Calculated properties

According to r2SCAN, B4MoTi2 (Pmm2, no. 25) has a ΔEf of -0.95 eV per atom. At the r2SCAN level, Ag3O (R-3c, no. 167) shows a net spin moment of 0.00 μB per atom. According to r2SCAN, BaAl2O4 (I-4) has a high-frequency dielectric constant ε∞ of 2.73, a frequency of the lowest Γ-point optical mode of 103 cm⁻¹, a highest zone-centre phonon wavenumber with the longitudinal-optical (LO) correction of 951 cm⁻¹ and an average frequency of the IR-active modes of 136 cm⁻¹. According to r2SCAN, GaInO6Te (P312, no. 149) has an average electron effective mass of 0.26 mₑ. At the r2SCAN level, CuAl2-type titanium dinitride shows a ΔEf of -0.91 eV per atom. At the a calculation of effective masses (r2SCAN on HSE06's structure, without spin-orbit coupling) level, CaMg5P4 (P-3m1, no. 164) shows a hole effective mass in the lightest direction of 0.19 mₑ, a hole effective mass in the heaviest direction of 1.29 mₑ, a splitting between the top two valence bands at the VBM of 0.34 eV, a minimum energy separation to the next conduction band for states near the CBM of 0.36 eV and a closest approach in energy of the top valence band to the next lower band around the VBM of 0.25 eV. At the r2SCAN+rVV10 level, rock-salt barium selenide shows an indirect-gap exciton binding energy corrected for screening by lattice polarization of 0.0669 eV, a phonon-screened binding energy Eb of the lowest-energy exciton of 0.0669 eV, a radius aX of the lowest-lying exciton (lattice polarisation included) of 11.7 Å, a proportion of the lowest exciton's binding energy removed by lattice screening, whether it is direct or indirect of 52 % and an upper phonon energy cutoff capturing nine-tenths of the lattice contribution to screening of 22 meV. According to rev-vdW-DF2, beta-hafnium nitride bromide has a net spin moment of 0.00 μB per atom. According to r2SCAN, Mg3PbRh3 (R-3m, no. 166) has a phonon-limited resistivity at 300 K along the most conductive direction (r2SCAN) of 7.94 μΩ·cm. At the HSE06 level, RuTeSe (P213) shows a theoretical minimum direct energy gap of 1.37 eV. At the r2SCAN level, Na2O6Rb4 (Immm, no. 71) shows a net spin moment of 0.00 μB per atom. According to an independent-particle absorption spectrum (r2SCAN, shifted to HSE06's gap), NbO4Sb (Cc, no. 9) has a high-frequency dielectric constant ε∞ in the independent-particle approximation of 5.33, an Abbe coefficient of 17.5, a spread in the absorption edge across light polarizations of 0.18 eV, a 350 nm birefringence of 0.151, an index of refraction n for 350 nm light of 2.73 and a theoretical offset of the absorption edge above Eg of 0.22 eV. Experiment gives NbO4Sb (stibiocolumbite, Pna21) a refractive index of 2.4588 (single crystal, at 589 nm, greatest principal value). At the r2SCAN level, Sc2SiTc (Fm-3m, no. 225) shows a volumetric mass density of 5.30 g/cc, a decomposition energy (negative if stable) of 152 meV/atom, an energy of cohesion of 5.24 eV per atom and a Fermi-level density of states of 0.48 per eV per atom. According to r2SCAN, BeB2C2 (P63/mmc) has a net spin moment of 0.00 μB per atom. At the HSE06 level, K2TiS2F2 (C2/m) shows a theoretical minimum direct energy gap of 1.73 eV. According to HSE06, yttrium carbonate (Y2(CO3)3) (Cm, no. 8) has a net spin moment of 0.00 μB per atom.